Within DFT-r2SCAN, LaCo (I41/amd) is found to have a mass density of 6.65 g/cm3, a formation energy ΔEcp relative to the most competing phases of 114 meV/atom, an E_coh of 4.28 eV/atom and a density of states at the Fermi level of 0.68 per eV per atom.

Within r2SCAN+rVV10, PdCu2Bi (Fm-3m) is found to have a mass density of 11.51 g/cm3, a formation energy ΔEcp relative to the most competing phases of 229 meV/atom, an E_coh of 3.74 eV/atom and a density of states at the Fermi level of 0.25 per eV per atom.

Sb2Po2Te (R-3m) was studied in r2SCAN+rVV10, where its mass density equals 7.72 g/cm3, its formation energy ΔEcp relative to the most competing phases equals -21 meV/atom, its E_coh equals 2.68 eV/atom and its density of states at the Fermi level equals 0.01 per eV per atom.

TiTa4Se6S2 (P63/mmc) was studied in r2SCAN+rVV10, where its mass density equals 8.28 g/cm3, its E_coh equals 5.80 eV/atom and its density of states at the Fermi level equals 0.395 per eV per atom.